Calculations on interstitial nickel (Ni_i) in 4H-SiC (4H polytype, charge +1, 1 unpaired electron, no free-carrier scattering, averaged over directions) with HSE06 (partly with r²SCAN force constants) + T-matrix and Boltzmann transport (remark: the same calculation in r2SCAN missed its lab check on dopants that give free carriers; the defect's scattering is probably a little low; leaves out scattering by the defect's spin or reorientation; rough, as it's largely extrapolated to long waves; rough, as its electronic state depends on the k-points) yield a phonon heat conductivity for 1 × 10²¹ defects per cubic centimeter at 300 K of 67.7 W m⁻¹ K⁻¹. Calculations on interstitial platinum (Pt_i) in β-Si3N4 (neutral, 1e20 defects/cm³) with r²SCAN + T-matrix and Boltzmann transport (remark: this method missed its lab check; may not be converged in the phonon mesh; the change in the bonds probably reaches beyond the atoms calculated; this method makes the pure crystal's conductivity far too high) yield a κ_lat perpendicular to c at 300 K of 72.1 W m⁻¹ K⁻¹ and a c-axis lattice thermal conductivity κ_L at 300 K of 165 W m⁻¹ K⁻¹. With PBEsol (partly with r²SCAN force constants) + T-matrix and Boltzmann transport, we obtain for interstitial copper (Cu_i) in C in Fd-3m (charge -2, 1 unpaired electron, no free-carrier scattering) (remark: the same calculation in r2SCAN missed its lab check on dopants that give free carriers; leaves out scattering by the defect's spin or reorientation; rough, as it's largely extrapolated to long waves; from a small supercell, whose images affect the defect strongly) a phonon heat conductivity for 1 × 10²¹ defects per cubic centimeter at 300 K of 72.8 W m⁻¹ K⁻¹. Calculations on a manganese dopant on an indium site (Mn_In) in ZnInGaO4 in R3m (ordered model, charge +1, 3 unpaired electrons, no free-carrier scattering, 1e20 defects/cm³) with HSE06 (partly with r²SCAN force constants) + T-matrix and Boltzmann transport (remark: the same calculation in r2SCAN missed its lab check on dopants that give free carriers; the defect's scattering is probably a little low; leaves out scattering by the defect's spin or reorientation; the change in the bonds probably reaches beyond the atoms calculated; the real, disordered material conducts heat much less well) yield a κ_lat perpendicular to c at 300 K of 24.8 W m⁻¹ K⁻¹ and a c-axis lattice thermal conductivity κ_L at 300 K of 16.5 W m⁻¹ K⁻¹. Calculations on interstitial Au in wurtzite AlN in P63mc (charge +1, no free-carrier scattering, averaged over directions) with r²SCAN + T-matrix and Boltzmann transport (remark: this method missed its lab check on dopants that give free carriers; the defect's scattering is probably a little low; rough, as it's largely extrapolated to long waves; rough, as an atom is too loosely held to be harmonic) yield a phonon heat conductivity for 1 × 10²¹ defects per cubic centimeter at 300 K of 17.6 W m⁻¹ K⁻¹. With PBEsol (partly with r²SCAN force constants) + T-matrix and Boltzmann transport, we obtain for a phosphorus dopant on a zinc site (P_Zn) in sphalerite ZnTe (charge +1, no free-carrier scattering, 1e20 defects/cm³) (remark: the same calculation in r2SCAN missed its lab check on dopants that give free carriers; from a small supercell, whose images affect the defect strongly) a phonon thermal conductivity at 300 K with the defect's mass mismatch but unchanged force constants of 20.8 W m⁻¹ K⁻¹. With HSE06 (partly with r²SCAN force constants) + T-matrix and Boltzmann transport, we obtain for interstitial nickel (Ni_i) in bixbyite In2O3 in Ia-3 (charge +2, 2 unpaired electrons, no free-carrier scattering, 1e20 defects/cm³) (remark: the same calculation in r2SCAN missed its lab check on dopants that give free carriers; the defect's scattering is probably a little low; leaves out scattering by the defect's spin or reorientation) a LTC at 300 K with the defect modelled as massless and altering only the interatomic force constants of 11.1 W m⁻¹ K⁻¹. Calculations on a sulfur dopant on an antimony site (S_Sb) in zinc-blende GaSb (charge +1, no free-carrier scattering, 1e20 defects/cm³) with PBEsol (partly with r²SCAN force constants) + T-matrix and Boltzmann transport (remark: the same calculation in r2SCAN missed its lab check on dopants that give free carriers; the host's gap nearly or wholly closes in this functional) yield a phonon thermal conductivity at 300 K with the defect's mass mismatch but unchanged force constants of 23.7 W m⁻¹ K⁻¹. With PBEsol (partly with r²SCAN force constants) + T-matrix and Boltzmann transport, we obtain for an arsenic dopant on a nitrogen site (As_N) in wurtzite InN (neutral, averaged over directions) (remark: the same calculation in r2SCAN missed its lab check; the host's gap nearly or wholly closes in this functional) a 300 K lattice thermal conductivity at a defect density of 1E17 cm-3 of 112 W m⁻¹ K⁻¹, a κ_lat(300 K) at a defect concentration of 1×10¹⁸ cm⁻³ of 109 W m⁻¹ K⁻¹, a k_L (300 K, defect conc. 1e19 cm⁻³) of 93.1 W m⁻¹ K⁻¹, a phonon thermal conductivity at 300 K and a defect density of 1 × 10²⁰ cm⁻³ of 53.2 W m⁻¹ K⁻¹ and a phonon heat conductivity for 1 × 10²¹ defects per cubic centimeter at 300 K of 19.7 W m⁻¹ K⁻¹. With PBEsol (partly with r²SCAN force constants) + T-matrix and Boltzmann transport, we obtain for a strontium dopant on a zinc site (Sr_Zn) in wurtzite ZnO (neutral, 1e20 defects/cm³) (remark: the same calculation in r2SCAN missed its lab check) a κ_lat perpendicular to c at 300 K of 28.6 W m⁻¹ K⁻¹ and a c-axis lattice thermal conductivity κ_L at 300 K of 30.8 W m⁻¹ K⁻¹. With HSE06 (partly with r²SCAN force constants) + T-matrix and Boltzmann transport, we obtain for a manganese dopant on a gallium site (Mn_Ga) in corundum-type Ga2O3 (charge +1, 3 unpaired electrons, no free-carrier scattering, 1e20 defects/cm³, averaged over directions) (remark: the same calculation in r2SCAN missed its lab check on dopants that give free carriers; leaves out scattering by the defect's spin or reorientation) a phonon thermal conductivity at 300 K with the defect's mass mismatch but unchanged force constants of 14.6 W m⁻¹ K⁻¹. With HSE06 (partly with r²SCAN force constants) + T-matrix and Boltzmann transport, we obtain for interstitial manganese (Mn_i) in sapphire (Al2O3) (charge +3, 2 unpaired electrons, no free-carrier scattering, 1e20 defects/cm³, averaged over directions) (remark: the same calculation in r2SCAN missed its lab check on dopants that give free carriers; the defect's scattering is probably a little low; leaves out scattering by the defect's spin or reorientation) a LTC at 300 K with the defect modelled as massless and altering only the interatomic force constants of 28.2 W m⁻¹ K⁻¹. Calculations on a palladium dopant on a magnesium site (Pd_Mg) in B1 MgO (charge +2, no free-carrier scattering, 1e20 defects/cm³) with r²SCAN + T-matrix and Boltzmann transport (remark: this method missed its lab check on dopants that give free carriers; the defect's scattering is probably a little low) yield a LTC at 300 K with a 20 nm boundary MFP of 16.3 W m⁻¹ K⁻¹, a LTC at 300 K with a 100 nm boundary MFP of 24.7 W m⁻¹ K⁻¹ and a LTC at 300 K with a 1000 nm boundary MFP of 32.4 W m⁻¹ K⁻¹. Calculations on a palladium dopant on a gallium site (Pd_Ga) in hexagonal GaN (neutral, 3 unpaired electrons, 1e20 defects/cm³) with HSE06 (partly with r²SCAN force constants) + T-matrix and Boltzmann transport (remark: the same calculation in r2SCAN missed its lab check; leaves out scattering by the defect's spin or reorientation) yield a κ_lat perpendicular to c at 300 K of 131 W m⁻¹ K⁻¹ and a c-axis lattice thermal conductivity κ_L at 300 K of 128 W m⁻¹ K⁻¹. Calculations on a chromium dopant on a gallium site (Cr_Ga) in cubic GaAs (neutral, 3 unpaired electrons) with HSE06 (partly with r²SCAN force constants) + T-matrix and Boltzmann transport (remark: the same calculation in r2SCAN missed its lab check; leaves out scattering by the defect's spin or reorientation; rough, as its electronic state depends on the k-points; rough, as an atom is too loosely held to be harmonic) yield a 300 K lattice thermal conductivity at a defect density of 1E17 cm-3 of 45.3 W m⁻¹ K⁻¹, a κ_lat(300 K) at a defect concentration of 1×10¹⁸ cm⁻³ of 42.2 W m⁻¹ K⁻¹, a k_L (300 K, defect conc. 1e19 cm⁻³) of 33.0 W m⁻¹ K⁻¹, a phonon thermal conductivity at 300 K and a defect density of 1 × 10²⁰ cm⁻³ of 16.6 W m⁻¹ K⁻¹ and a phonon heat conductivity for 1 × 10²¹ defects per cubic centimeter at 300 K of 4.47 W m⁻¹ K⁻¹. With r²SCAN + T-matrix and Boltzmann transport, we obtain for interstitial copper (Cu_i) in rutile SnO2 (charge +2, 1 unpaired electron, no free-carrier scattering, averaged over directions) (remark: this method missed its lab check on dopants that give free carriers; the defect's scattering is probably a little low; leaves out scattering by the defect's spin or reorientation) a 300 K lattice thermal conductivity at a defect density of 1E17 cm-3 of 47.1 W m⁻¹ K⁻¹, a κ_lat(300 K) at a defect concentration of 1×10¹⁸ cm⁻³ of 46.8 W m⁻¹ K⁻¹, a k_L (300 K, defect conc. 1e19 cm⁻³) of 43.8 W m⁻¹ K⁻¹, a phonon thermal conductivity at 300 K and a defect density of 1 × 10²⁰ cm⁻³ of 29.8 W m⁻¹ K⁻¹ and a phonon heat conductivity for 1 × 10²¹ defects per cubic centimeter at 300 K of 12.0 W m⁻¹ K⁻¹.